Simulation summary

At the transition-state theory on r2SCAN+rVV10 (no better than guessing on published processes) level, the initial uptake of MoCl5 after the inhibitor bis(dimethylamino)dimethylsilane (100 Pa; a full layer wherever it stays) on pair of bare Co(0001) and, as its reference, amorphous SiO2 with 4.1 OH/nm² (p_precursor = 10 Pa) (remark: this method missed its lab check on sticking probabilities; first steps on ideal surfaces, not a film's selectivity; one patch of a glass that a learned potential made; the slab has a lower form; this approach missed its lab check on selectivity) shows a log10(R_Co(0001)/R_SiO2) for uptake at 250 °C of 6.8.